| Crystal | Symmetry | Case | Method | Work function [eV] |
|---|---|---|---|---|
| Cr₂FeTe₄ | C2/m | (20-1) facet | r2SCAN meta-GGA | 4.76 |